## (101)-oriented SiO2 in the alpha-cristobalite phase with 4.9 surface F atoms per nm², etch step (*O)2SiF2 + CF3(g) → (*O)SiF2• + *OCF3 (CF3• breaking the Si-O back bond, from the O side; once the site has reacted with 1 HF), 1.63 nm² surface cell
r2SCAN+rVV10 results
remark: other bonds change too; charges from the smooth valence density
Bader charge on the reacting Si in the TS: 3.29 e
Bader charge on the reacting O in the TS: -1.46 e
Bader charge on the reacting C in the TS: 1.83 e

## a-InGaO (In:Ga = 1:2), Ga atom (with a share of the trapped electrons; neighbours O at 1.84, 1.89 and 1.94 Å; nearest metal In at 2.55 Å; 1.39 Å from the defect) at an O vacancy (charge 0; the missing O was bonded to 2 In and 1 Ga; nearest metals Ga at 1.4 Å, In at 2.1 Å, In at 2.5 Å, Ga at 2.9 Å and Ga at 3.3 Å)
LAK ΔSCF on r2SCAN geometries results
remark: not checked against measurements; a learned potential made the glass
gallium 2p core-level binding energy minus its mean value in the film without defects: -0.55 eV

## amorphous InGaZnO4 with 6.9 OH per nm², gain peak (mostly the symmetric C-H stretch of CH3 bonded to C) in the infrared difference spectrum (after less before, reacting groups only, field normal to the surface, 20 cm-1 line width) of the step O-H* + ZnEt2 → O-ZnEt* + C2H6, 1.2 nm² cell
r2SCAN+rVV10 results
remark: such values missed their lab check in r2SCAN+rVV10; one small patch, and a learned potential made the glass; noisy force constants; the product may have lower forms
vibrational frequency in the harmonic approximation: 2988 cm⁻¹

## adsorbate-free W(110), surface W atom (bonded to 10 W, and to Cl and Si of the adsorbate; 0.1 Å above the adsorbate-free surface's top heavy atom; one of 2 alike) beside the adsorbed product of the step SiCl4 → SiCl3* + Cl*, adsorbed at an areal density of 0.88/nm²
PBEsol ΔSCF on r2SCAN+rVV10 geometries results
remark: its lab check passed, but had no case like this; the product may have lower forms
binding energy of the W 4f7/2 photoemission line (zero at the Fermi level, calibrated using one measured line): 31.32 eV
ΔEB(W 4f7/2) relative to the substrate line: -0.07 eV